{"formula": "the reaction RhCp(CO)2* → RhCp(CO)* + CO* on Rh(211) precovered with 7.9 NH per nm²", "case": "1.78 nm² cell", "xc": "RPBE//rev-vdW-DF2", "remark": "an adsorbate's ring lies on the surface, and has nearly left its metal; the barrier may be too high, as the path starts above the reactants' lowest state", "activation barrier from the adsorbed reactant [eV]": 0.73}